DFT results

DFT (PBEsol) run on InAlO₃ (R3m, rhombohedral) finished: static permittivity = 10.2
PET-OMAD-S (machine-learned potential) run on YGaN₂ (I4̄2d, tetragonal) finished: lowest optical phonon at the zone centre (negative if imaginary) = 177.0 cm⁻¹